DFT (r2SCAN) run on Ca₄Sn₃GeN₈ (R-3m) finished: calculated band gap with spin-orbit coupling = 1.86 eV
DFT (r2SCAN) run on Sr₃Al₂Sn₄ (C2/m) finished: calculated band gap with spin-orbit coupling = 0.00 eV
r2SCAN+rVV10 run on Ba₂Ga₃Bi₂ (C2/m) finished: calculated band gap with spin-orbit coupling = 0.00 eV
r2SCAN+rVV10 run on NiTeSe (Cm) finished: calculated band gap with spin-orbit coupling = 0.00 eV
DFT (r2SCAN) run on Cr₂Ni₆Ir (Fmmm) finished: calculated band gap with spin-orbit coupling = 0.00 eV
r2SCAN+rVV10 run on Sr₂CaPd₄Bi₃ (P-4m2) finished: calculated band gap with spin-orbit coupling = 0.00 eV
hybrid DFT (HSE06) run on Zr₂Si₂TeS (P4mm) finished: calculated band gap with spin-orbit coupling = 0.00 eV
hybrid DFT (HSE06) run on La₆BiSb₃As₂ (C2/m) finished: calculated band gap with spin-orbit coupling = 0.00 eV
hybrid DFT (HSE06) run on SrPdZnSb₂ (P4/nmm) finished: calculated band gap with spin-orbit coupling = 0.00 eV
hybrid DFT (HSE06) run on SrInN (P4/nmm) finished: calculated band gap with spin-orbit coupling = 0.00 eV
r2SCAN+rVV10 run on Rb₃InNp₃S₈ (R-3m) finished: calculated band gap with spin-orbit coupling = 0.00 eV
DFT (r2SCAN) run on HfIr₆Si₄ (P-6m2) finished: calculated band gap with spin-orbit coupling = 0.00 eV